Calculated properties

| formula | space group | case | functional | remark | E_form [eV atom⁻¹] |
|---|---|---|---|---|---|
| Ge3Sn3N8 | P-6 | - | r²SCAN | - | 0.07 |
| TiSnPt2S2Se6 | Cm | - | rev-vdW-DF2 | - | -0.56 |
| Ti2TaAlC2 | P63mc, no. 186 | - | AM05 | doubtful: it includes the strain energy of another functional's geometry | -0.79 |
| wurtzite SiGe | P63mc, no. 186 | - | MS2 | doubtful: it includes the strain energy of another functional's geometry | 0.06 |
| W2GeSi3 | Aem2, no. 39 | - | MACE-MPA-0 (machine-learned potential) | - | -0.24 |
| HfGeO4 | Cmmm, no. 65 | - | r²SCAN | - | -2.80 |
| Mo3CrN4 | P-6m2, no. 187 | - | r²SCAN | doubtful | -0.46 |
| Sb2SeSI2 | Pmn21, no. 31 | - | SevenNet-0+D3(BJ) (machine-learned potential) | - | -0.50 |
| BaTeO3 | P21/m | - | SCAN | doubtful: it includes the strain energy of another functional's geometry | -2.18 |
| CoNiF4 | Cmmm | - | PBE | - | -1.68 |
| Cs2TiCl4Br2 | Imm2, no. 44 | - | PBE | doubtful: it includes the strain energy of another functional's geometry | -1.80 |
| InGaAlBSb4 | Cm, no. 8 | - | PBE | - | 0.14 |
| Sc4InN5 | I4/m, no. 87 | - | LDA | doubtful: it includes the strain energy of another functional's geometry | -1.81 |
| SrNi2As2 | I4/mmm, no. 139 | - | rVV10 | doubtful: it includes the strain energy of another functional's geometry | -0.61 |
| Ni2PI | Cm, no. 8 | - | PBE | - | -0.21 |
| Hf2P3I3 | Pm, no. 6 | - | PET-MAD-S 1.6 (machine-learned potential) | doubtful: it includes the strain energy of another functional's geometry | -0.53 |
| AlGaO3 | R3c, no. 161 | - | MACE-MPA-0 (machine-learned potential) | - | -2.58 |
| Sc2Ge2Sb2Te3Se5 | Pm, no. 6 | - | PBE | doubtful: it includes the strain energy of another functional's geometry | -0.64 |
| Ga2AlInP4 | Pm, no. 6 | - | PBEsol | - | -0.37 |
| ZrSSe | P3m1, no. 156 | two-dimensional crystal, 1-layer | PBE+D3(BJ) | - | -1.40 |
| Ga2LaYO6 | R32, no. 155 | - | PBE | - | -2.65 |
| MnP-type ZrTe | - | - | PET-OMat-S (machine-learned potential) | - | -0.89 |
| ZrTiSi2 | P21/m, no. 11 | - | PBEsol | - | -0.91 |
| Cs4SnGeCl12 | R-3m, no. 166 | - | PET-OMAD-S (machine-learned potential) | - | -1.54 |